Calculations on monoclinic CuHg2AlSe4 (space group Cm) (ε_[001] = +2%, uniaxial) with WC yield an E(ε) − E(0) of 1.197 meV per atom and a uniaxial stress (+ tensile, − compressive) of 0.781 GPa.